Simulation summary

r²SCAN on r²SCAN+rVV10 geometries run on isolated slab with 6 metal-atom layers built from bulk ferroelectric Pca21 Hf0.5Zr0.5O2 in the (111) orientation, polar axis c, Hf and Zr in alternate planes, with 1 × (OH⁻ added on the positive face and H⁺ added on the negative face), doped with 2 La for Hf and 1 O vacancy per 45 Å² cell, dopants in the outermost cation layer at the polarization's negative face (remark: not checked against measurements; sensitive to the arrangement of H) finished: change in vacuum-level offset upon doping (positive-polarization face minus negative-polarization face) = 0.60 eV